## CaHfO3 [Cmcm]
DFT (r2SCAN) results
net moment: 0.00 μB/atom

## CsCl-type ScPt
DFT (PBE) results
density: 11.06 g/cm³
cohesive energy: 6.05 eV/atom
states at Fermi level: 0.63 per eV per atom

## BaSiAs₂ [C2/m]
DFT (r2SCAN) results
energy of formation: -0.78 eV/atom

## BaSeS [P4/mmm]
r2SCAN+rVV10 results
energy of formation: -1.59 eV/atom

## Y5IrPt2As2 [Cmcm], no spin
r2SCAN+rVV10 results
volume: 22.9 Å³/atom

## GeTe [Pnma]
r2SCAN+D4 results
barrier to sliding: 5.93 meV/Å²

## orthorhombic SrPbO₃
r2SCAN+rVV10 results
density: 7.80 g/cm³
energy above competing phases: -36 meV/atom
cohesive energy: 4.72 eV/atom
expt.: density 7.828 g/cm³ (perovskite, from unit-cell volume)

## Er₂Co₂Tl [Cmmm]
DFT (r2SCAN) results
volume: 20.4 Å³/atom

## type-A IrSi₂/Si interface with a doping concentration of 3 × 10²⁰ cm⁻³
DFT (PBE) results
work of separation: 2.16 J/m²

## Zr₅Al₂C₆ [P-3m1]
DFT (PBE) results
net moment: 0.00 μB/atom

## Sc₂MnRh₅B₂ [P4/mbm]
DFT (r2SCAN) results
remark: the magnetic order is undecided
net moment: 0.42 μB/atom

## CsPb₄LaF₁₂ [C2]
DFT (r2SCAN) results
density: 6.78 g/cm³
energy above competing phases: 28 meV/atom
cohesive energy: 4.47 eV/atom

## ZrNi2Cu2Al8 [Fmmm]
DFT (r2SCAN) results
volume: 14.1 Å³/atom

## Pb₂ZnTeO₆ [Fm-3m]
hybrid DFT (HSE06) results
calculated band gap: 2.90 eV

## Ta₂SiB₂ [Cmmm], no spin
r2SCAN+rVV10 results
energy of formation: -0.46 eV/atom

## Cu3Au-type La₃In
r2SCAN+rVV10 results
energy of formation: -0.39 eV/atom

## Si: silicon with 1 As and 1 B added, and 3 Si removed, structure 59b9f2
PBEsol results
energy from the start: -0.43 eV

## CaHf₄Pd₃ [P4/mmm], (001)-oriented surface
DFT (r2SCAN) results
surface energy: 0.93 J/m2

## Pb₂PdCl₆ [C2/m], Tl_{Pb}
r2SCAN, against HSE06's band edges results
defect's donor level, below the conduction-band bottom: 2.16 eV
dopant's acceptor level above the valence-band top: 0.91 eV
defect's deepest level, from the nearer band edge: 0.91 eV

## Zr₂ReCu [Fm-3m]
r2SCAN+rVV10 results
volume: 17.5 Å³/atom

## 10^17 cm⁻³ P-doped ZnTe from growth at 900 °C and anion share 0.4
r2SCAN results
log10 of the holes per cm³: 18.13
acceptor level: 0.0447 eV
supersaturation: -1.18 eV

## NbOCl2 [C2]
DD-r2SCANH with spin-orbit coupling results
excess of the least direct gap over the band gap by DD-r2SCANH: 0.09 eV

## EuGaGeH [P3m1]
DFT (r2SCAN) results
calculated band gap: 0.00 eV

## Mn⁴⁺-activated Rb₂SiF₆ under a pressure of 3 GPa
embedded-cluster CASCI(3,5) on r2SCAN orbitals results
²E level: 1.824 eV
Stokes shift of ⁴T2: 0.384 eV
emission energy: 1.824 eV